{"formula": "bare Si(111), with adatoms and rest atoms (2×2)", "case": "surface Si atom (bonded to 3 Si, and to Ga of the adsorbate; 1.1 Å below the adsorbate-free surface's top heavy atom) beside reacted GaMe3 (split into C2H6Ga (on Si) and CH3 (on Si)), at a coverage of 0.65/nm²", "xc": "r2SCAN on r2SCAN+rVV10 geometries", "remark": "the real surface's full reconstruction is left out; other products may be lower", "ground-state Bader charge of Si [e]": 0.06, "final-state Bader charge of Si, including the core-hole charge [e]": -1.41}
{"formula": "clean (010)-oriented NiSi surface (Pnma convention, b shorter than a and c)", "case": "surface Si atom (bonded to 4 Ni and Si, and to O of the adsorbate; level with the adsorbate-free surface's top heavy atom) beside intact adsorbed dicobalt hexacarbonyl tert-butylacetylene, at a coverage of 0.44/nm²", "xc": "r2SCAN on r2SCAN+rVV10 geometries", "remark": "the thin slab distorts; the surface is metastable, as it has a lower form; partly dissociated, with a bond stretched by over 18%; a bond of the surface opens", "ground-state Bader charge of Si [e]": 1.05, "final-state Bader charge of Si, including the core-hole charge [e]": 0.33}
{"formula": "bare (0001) face of beta-Si3N4", "case": "Si atom (bonded to 3 C and N; Si-C 1.85 to 1.89 Å, Si-N 1.89 Å) of intact adsorbed SiMe3(NHSiMe3), at a coverage of 0.67/nm²", "xc": "r2SCAN on r2SCAN+rVV10 geometries", "remark": "the surface is metastable, as it has a lower form; at best metastable, as a reacted form is lower", "ground-state Bader charge of Si [e]": 2.80, "final-state Bader charge of Si, including the core-hole charge [e]": 1.92, "screening electrons gained by the adsorbate with the core hole (Bader count, which overstates charge transfer)": 0.16}
{"formula": "bare TiN(100) surface", "case": "Si atom (bonded to 3 O and C, and to N of the surface) of intact adsorbed Si(nPr)(OMe)3, at a coverage of 0.56/nm²", "xc": "r2SCAN on r2SCAN+rVV10 geometries", "ground-state Bader charge of Si [e]": 3.05}